| crystal | symmetry | case | theory | remark | result |
|---|---|---|---|---|---|
| Be2 Cl5 Cs1 | No. 5 | - | HSE06 | - | formation energy -1.74 eV per atom |
| Br2 Cs1 In1 | No. 166 | - | r2SCAN | - | lowest optical phonon at the zone centre (negative if imaginary) 23.82 cm⁻¹; mean electronic relative permittivity 3.427; long-wavelength refractive index (mean over directions) 1.851; birefringence (extraordinary less ordinary index) -0.087 |
| AlPt2In | Pmm2 | - | BEEF-vdW | without LO-TO splitting | highest zone-center phonon 304 cm⁻¹ |
| La2 Sr1 | No. 139 | - | PBEsol | - | elastic constant C13 15.29 GPa; elastic constant C33 37.48 GPa; elastic constant C44 16.44 GPa; Drude plasma energy (mean over directions) 2.931 eV; Drude plasma energy (in the basal plane) 3.370 eV; Drude plasma energy (along c) 1.748 eV |
| RuAuZn2 | P4/mmm | - | r2SCAN | - | lowest optical phonon at the zone centre (negative if imaginary) 100.7 cm⁻¹; resistivity from phonons at 300 K (in the basal plane) 5.137 μΩ cm; resistivity from phonons at 300 K (along c) 12.11 μΩ cm; electron-phonon coupling constant λ 0.147; electrons' mean free path at 300 K 20.20 nm |
| Ba1 Cl6 Cs2 Sr1 | No. 83 | - | LDA | - | electron effective mass 0.41 electron masses |
| H1 Na1 S1 Zn1 | No. 166 | at the lattice parameters of NaZnSeH | HSE06 | - | calculated smallest direct gap 3.262 eV |
| Hf1 Pt1 Si1 | No. 216 | - | HSE06 | - | calculated band gap 1.73 eV |